Calculated properties

hydroxylated α-cristobalite SiO2(101) (single silanols, 4.9 OH/nm²), band of the O-H stretch of OH bonded to Si (one mode per cell) at the reacting site before the step O-SiMe3* + SiH(NMe2)3 → O-SiH(NMe2)2* + SiMe3(NMe2) (earlier: SiMe3(NMe2) binds at O-H and loses NMe2 as HNMe2), 1.6 nm² cell by GGA-PBEsol (remark: not checked against measurements; rough, from few k-points) => IR intensity per cell summed over both in-plane directions 250 km/mol